diffusion Monte Carlo on cohesion (with LDA's fixed nodes) run on Ca3AlN3 (P21/c) finished: DMC cohesive energy = 4.54 eV/atom